Calculated properties

triclinic Ag2H6SeSO10 (P1), at the lattice parameters of Na2H6SeSO10 | PBE0@PBE | calculated smallest direct gap 4.379 eV
BiSbSeTe2, sheet, on the lattice of InSbSeTe2 | DFT-PBE | calculated smallest direct gap 1.088 eV